Computed values

[DFT-PBEsol] β-Si3N4(0001) with 6.0 NH2 and 6.0 NH per nm², band of the bend of NH bonded to two Si (the higher in wavenumber of 2 such; 2 modes per cell) at the reacting site before the step N-H* + MoCl5 → N-MoCl4* + HCl, 1.5 nm² cell (remark: not checked against measurements): absolute IR intensity A per cell (E-field perpendicular to the surface) = 18 km/mol
[HISS] substitutional zinc (Zn_Hf) near the interface in an amorphous HfO₂-on-In₃GaZn₂O₈ stack, both layers amorphous, 5.8 Å into the amorphous HfO2 from interface 2, at a site bonded to 6 O, Fermi level at the VBM of amorphous In3GaZn2O8, against hcp Zn and hcp Hf (remark: one site in one model; a hybrid's energy for a metal is a doubtful reference; not checked against measurements): ΔEf, charge state 0 = 9.83 eV, ΔEf, charge state -1 = 11.67 eV, ΔEf, charge state -2 = 13.35 eV
[rev-vdW-DF2] B₂H₆ adsorbed on the clean Mo(110) surface, coverage 0.89 per nm², reacted: split into B2H5 (on Mo) and H (on Mo), 2 B-H bonds opened: shortest bond from adsorbate B to surface Mo = 2.30 angstrom
[DFT-HSE06] 4H-SiC [P63mc], Na on Si's site, on the 2a site with 4 C neighbours at a mean 1.88 Å: dNN(Na–C) at q = -2 = 2.19 angstrom, distance of the Na atom from the lattice site, charge -2 = 0.07 angstrom
[rev-vdW-DF2] one Mo atom filling a monovacancy 2.4 Å beneath the Al(111) surface (remark: this method missed its lab check on pure metals): formation energy of substitutional Mo on the Al site (referenced to the elemental solids) = -0.46 eV, segregation energy relative to the equivalent site 4.7 Å below the surface (negative if this site is favored) = 0.40 eV
[r2SCAN+rVV10] hydroxylated wurtzite ZnO(0001) surface at a bridging OH coverage of 5.6 nm⁻², band of the symmetric Mo-O stretch of O bonded to Mo and Zn (mixed with the skeletal bend at Zn bonded to four O; one mode per cell) at the reacting site after the step O-H* + MoO2Cl2 → O-MoO2Cl* + HCl, slab model with a cell area of 1.1 nm² (remark: not checked against measurements; the slab has an unscreened polarization field; the product may have lower forms): absolute IR intensity A per cell (E-field perpendicular to the surface) = 49 km/mol
[ωB97M-V/SMD//B3LYP-D4 with 12 explicit outer waters] [Fe(H₂O)₆]3+ + Cl- = [FeCl(H₂O)₅]2+ + H₂O (aqueous) (remark: this method missed its lab check; the method's mean absolute error on like measurements is 1.8 log units): decadic logarithm of the complexation constant at 25 °C = 0.5, standard molar Gibbs energy of reaction at 25 °C = -2.8 kJ mol⁻¹
[ωB97M-V//r2SCAN+rVV10] Mo(C6H6)2 adsorbed on amorphous Si2N2O with 1.7 NH2, 3.4 OH and 3.4 NH per nm², coverage 0.85 per nm², intact (remark: not checked against measurements; one small patch, and a learned potential made the glass; the surface is metastable, as it has a lower form): ΔE_ads (negative means binding) = -0.93 eV
[DFT-HSE06] La₃Pt₃Bi₄ [I-43d, No. 220], DFT-r2SCAN optimised crystal structure (remark: without dispersion, so weakly bound layers or chains may lie too far apart): ρλ at constant λ = 40.1 ×10⁻¹⁶ Ω m²
[DFT-PBEsol] 4-atom Ti cluster on bare Ta-terminated θ-TaN(0001), most stable structure that is 3D or stands on the surface: smallest Ti-Ti separation within the cluster = 2.37 angstrom, closest contact with a surface Ta atom = 2.47 angstrom, Q_Bader of the cluster = 1.22 e, total Hirshfeld spin moment of the cluster = 0.0 Bohr magnetons, energy to detach the cluster from the support with its shape held frozen (positive if bound) = 11.85 eV
[DFT-r2SCAN] amorphous In-Ga-Zn oxide (In:Ga:Zn = 2:2:1), Ga atom (bonded to 4 O; 3.03 Å from the defect) at interstitial H (charge +1; as a hydroxyl; nearest metals In at 2.6 Å, Ga at 2.6 Å, In at 2.7 Å, Ga at 2.7 Å and Ga at 3.0 Å) (remark: not checked against measurements; a learned potential made the glass; without the cell's charged background, about 0.2 eV higher per unit of positive charge; with the core hole its sign may differ): Ga 1s binding energy shift in the initial-state approximation, relative to the Ga mean in the pristine film = 0.47 eV, initial-state Ga 1s core-level binding energy shift relative to the same atom in the defect-free structure = 0.13 eV
[scalar-relativistic r2SCAN] an isolated pair of neutral Ag and Au atoms, lowest electronic state found, relative to the separate atoms (remark: not checked against measurements): energy relative to the separated atoms at R = 0.9 Å = 464.8 eV, energy relative to the separated atoms at R = 1 Å = 294.6 eV, energy relative to the separated atoms at R = 1.1 Å = 189.9 eV, energy relative to the separated atoms at R = 1.2 Å = 123.6 eV, energy relative to the separated atoms at R = 1.3 Å = 79.98 eV, energy relative to the separated atoms at R = 1.4 Å = 51.54 eV
[DFT-r2SCAN] Sn at the coincidence interface of Cu(111) with Ta-terminated WC-type TaN(0001), one solute atom per 0.66 nm², matched at 4:3 surface cells, rotated by 30°, TaN strained by -0.6% and -0.6% (remark: this method missed its lab check; an idealized interface, with no sites tried inside the TaN; the host has moments that may be an artifact; the conductor would break within itself first): change in ideal work of separation per segregant atom, Rice-Wang thermodynamic model, segregant on the Cu fracture surface (negative if embrittling) = -1.41 eV, change in work of separation per area for cleavage that leaves the solute on copper = -0.34 J/m^2
[r2SCAN ΔSCF] ordered Hf₀.₅Zr₀.₅O₂ [Pc, No. 7], Hᵢ–F_O complex, polar orthorhombic phase, Hf and Zr in alternate (001) planes, charge -2, on the O site with 2 Zr at 2.04 to 2.16 Å and 1 Hf at 2.13 Å, atom: Zr with 1 H at 1.92 Å, 6 O at 2.16 to 2.88 Å and 1 F at 2.24 Å, 1.9 Å from the defect (remark: such values missed their lab check, which had only other elements): Zr 3d core-electron binding energy shift (ΔCEBE) relative to the pristine lattice = -1.96 eV, initial-state contribution to the Zr 3d core-level shift relative to the perfect crystal = -1.17 eV, ΔEB(Zr 3d) due to final-state effects (vs. the pristine host) = -0.79 eV
[r2SCAN+rVV10] clean (110) surface of tungsten, surface W atom (bonded to 10 W, and to Cl and Hf of the adsorbate; level with the adsorbate-free surface's top heavy atom) beside reacted HfCp2Cl2 (split into C10H9ClHf (on W), H (on W) and Cl (on W)), adsorbate coverage of 0.88 per nm² (remark: other products may be lower): lower end of the W–W bond-length range = 2.68 angstrom, longest W–W bond = 3.27 angstrom, length of the W-Cl bond to the adsorbed species = 2.63 angstrom, length of the W-Hf bond to the adsorbed species = 3.02 angstrom
[HSE06 ΔSCF] Si₃N₄/Si(001) stack, Si atom (bonded to 1 H at 1.50 Å and 4 N at 1.78 to 1.91 Å; bonded to the added H; 1.5 Å into the amorphous Si3N4 from the interface) at interstitial H (charge -1; 1.1 Å into the amorphous Si3N4 from the interface) in a stack (remark: atoms' shifts narrowly missed their lab check; one small model of the interface; the frozen core made Si's shifts 12% too large in test molecules): ΔBE (Si 2p, same atom, with defect minus without) = -1.23 eV